Calculated properties

InPS4 [I-4] by DFT-r2SCAN => electronic dielectric constant 5.32
Li₄CuSbO₅ [C2/m, monoclinic] by DFT-r2SCAN => electronic dielectric constant 3.65, min ω_opt(Γ) 115 cm^-1, frequency of the highest optical mode at the Γ point (LO–TO splitting included) 790 cm^-1, lowest IR-active phonon frequency 118 cm^-1, birefringence in the static limit 0.84
Rb₂Sr₂W₃O₁₂ [C2, monoclinic] by DFT-r2SCAN => electronic dielectric constant 2.37, min ω_opt(Γ) -42 cm^-1, frequency of the highest optical mode at the Γ point (LO–TO splitting included) 966 cm^-1
NaCaBi [P4/nmm, tetragonal] by DFT-HSE06 => electronic dielectric constant 7.60, min ω_opt(Γ) -39 cm^-1, frequency of the highest optical mode at the Γ point (LO–TO splitting included) 203 cm^-1
CsLaZnTe3 [Cmcm] by DFT-r2SCAN => electronic dielectric constant 5.83
In₃Sn₄P₃S₄ [R3m, rhombohedral] by DFT-r2SCAN => electronic dielectric constant 16.62
rhombohedral BaTiO₃ by DFT-HSE06 => electronic dielectric constant 4.78, min ω_opt(Γ) 167 cm^-1, frequency of the highest optical mode at the Γ point (LO–TO splitting included) 726 cm^-1; vs measured: BaTiO3 (P4mm): electronic permittivity 5.76 (approximate, square of visible refractive index 2.4)
KBiTi₂O₆ [C2/m, monoclinic] by DFT-HSE06 => electronic dielectric constant 3.86, min ω_opt(Γ) -98 cm^-1, frequency of the highest optical mode at the Γ point (LO–TO splitting included) 651 cm^-1
orthorhombic LaYO3 [Pnma] by DFT-r2SCAN => electronic dielectric constant 4.25, lowest optical phonon frequency 64 cm^-1, frequency of the highest phonon mode 612 cm^-1
NaSbO₂ [C2/c, monoclinic] by DFT-r2SCAN => electronic dielectric constant 4.08, lowest optical phonon frequency 59 cm^-1, frequency of the highest optical mode at the Γ point (LO–TO splitting included) 661 cm^-1, frequency of Na vibrating in phase with its periodic images 180 cm^-1
Sc₂O₂S [P6₃/mmc, hexagonal] by DFT-r2SCAN => electronic dielectric constant 5.81, min ω_opt(Γ) 99 cm^-1, frequency of the highest optical mode at the Γ point (LO–TO splitting included) 624 cm^-1
Ga2B4O9 [C2/m] by DFT-r2SCAN => electronic dielectric constant 2.70, min ω_opt(Γ) 54 cm^-1, frequency of the highest optical mode at the Γ point (LO–TO splitting included) 1599 cm^-1
BeB₂S₄ [I4̄, tetragonal] by DFT-r2SCAN => electronic dielectric constant 6.06, min ω_opt(Γ) 233 cm^-1, frequency of the highest optical mode at the Γ point (LO–TO splitting included) 734 cm^-1, average frequency of the IR-active modes 570 cm^-1
α-Na₃PO₄ [P4̄2₁c, tetragonal] by DFT-r2SCAN => electronic dielectric constant 2.28, min ω_opt(Γ) 38 cm^-1, frequency of the highest optical mode at the Γ point (LO–TO splitting included) 1112 cm^-1
hexagonal BaBr₂ [P6̄2m, hexagonal] by DFT-r2SCAN => electronic dielectric constant 3.51
RbNaMg₂F₆ [P4mm, tetragonal] by DFT-r2SCAN => electronic dielectric constant 2.01, lowest optical phonon frequency 59 cm^-1, frequency of the highest optical mode at the Γ point (LO–TO splitting included) 573 cm^-1, 1/ε∞ − 1/ε_0 0.427